Simulation summary

When orthorhombic NiPtSi in Pnma, no. 62 is calculated with r²SCAN, the mass per unit volume is 12.39 g/cm3, the energy above the convex hull of competing phases is 31 meV/atom, the cohesive energy per atom is 5.63 eV atom⁻¹ and the density of states at the Fermi level is 0.16 per eV per atom.
We ran r2SCAN+rVV10 on monoclinic ClErMoO4 in C2/m, no. 12 and found that its average volume per atom is 17 A^3/atom.
When orthorhombic CuP in Pbca, no. 61 is calculated with r²SCAN, the shear elastic modulus is 55 GPa and the tensile modulus is 141 GPa.
We ran r²SCAN on the (100) face of cubic As3SeY4 in Pm-3m, no. 221 and found that its γ_surf is 0.7 J/m².